Computed values

Task: estimate the DFT-HSE06 result for BrF6Na in R-3m.
Answer: volume per atom 16 Å³/atom